cristobalite-like boron orthophosphate was studied in AM05, where its calculated lowest direct band-gap energy E_dir equals 7.631 eV. Within LDA (VWN), CrMoN2 [P4/mmm] is found to have a net magnetization of 0.50 μB per atom. Within DFT-PBE, an ultrathin sheet of platinum disulphide is found to have a calculated VBM–CBM gap of 1.74 eV. tetragonal ZnCu2 [No. 139] was studied in DFT-PBE, where its unit cell dimension a equals 2.938 angstrom, its c equals 8.834 angstrom, its D_calc equals 8.383 g cm⁻³, its ⟨dNN⟩ equals 2.538 angstrom, its shortest bond length from Zn to its first coordination sphere equals 2.554 angstrom and its distance from Zn to its farthest first-shell neighbor equals 2.554 angstrom. CuPt-ordered InGaSb2 (-2.4% biaxial strain parallel to (0001)) was studied in PET-OMat-S (machine-learned potential), where its E(ε) − E(0) equals 10.68 meV atom⁻¹ and its mean in-plane stress σ∥ (positive = tensile) equals -2.204 GPa. tetragonal zirconium titanate [No. 125] was studied in DFT-PBEsol, where its electron band mass equals 3.05 m_0. trigonal SrAl2Ge2 [No. 164] was studied in DFT-PBEsol, where its ρ0λ along c equals 177.9 10⁻¹⁶ Ω m². cubic Ca3VO4 [No. 221] was studied in DFT-PBEsol, where its D_calc equals 3.940 g cm⁻³, its ⟨dNN⟩ equals 2.314 angstrom, its unit cell dimension a equals 4.628 angstrom and its avg. NN distance at the Ca site (6 neighbors) equals 2.314 angstrom. An ultrathin sheet of Mo2SeS3 (+1.6% uniaxial strain along the shortest lattice vector) was studied in PW91, where its valence band maximum below the vacuum level equals 5.79 eV. Within DFT-r2SCAN, tetragonal Lu2ScAlO6 [No. 87] (pressure: 9 GPa) is found to have a calculated VBM–CBM gap of 4.10 eV. Within PBE+D3(BJ), hexagonal TaW2ReSe8 [No. 187] is found to have a unit cell dimension a of 3.330 angstrom, a c of 25.13 angstrom, a D_calc of 9.404 g cm⁻³ and a ⟨dNN⟩ of 2.543 angstrom. tetragonal YBaCuFeO5 [No. 99] (+3% uniaxial strain parallel to [001]) was studied in DFT (LDA), where its net magnetization equals 0.46 μB per atom. Li3Zn [Fm-3m] (on the lattice of Li3Au) was studied in vdW-DF2, where its mean density of states in a window of roughly ±0.2 eV centred on EF equals 0.451 states/eV per atom, its ⟨vF⟩ equals 7.494 10⁵ m/s, its Voigt–Reuss–Hill shear modulus equals 8.20 GPa, its VRH-averaged elastic modulus E equals 22.15 GPa, its C11 equals 28.15 GPa and its C12 equals 23.21 GPa. Y6ScAlN8 [C2/m] was studied in PET-OMat-S (machine-learned potential), where its formation energy from the elements equals -1.63 eV/atom. Within PET-OMAD-S (machine-learned potential), In6AlAs7 [I-4m2] is found to have a C44 of 34.72 GPa, a VRH Poisson's ratio of 0.295, an empirical-model Hv of 3.954 GPa, an isotropic aggregate VP of 4.099 km/s, a transverse wave speed cT in a polycrystalline solid of 2.209 km/s and a Debye temperature from elastic constants of 243.5 K. Within DFT-PBE, cubic yttrium sesquioxide [No. 206] (-1% biaxial strain parallel to (001)) is found to have a calculated VBM–CBM gap of 4.28 eV. Experiment gives unstrained Y2O3 (Ia-3) a band gap of 5.6 eV (approximate value).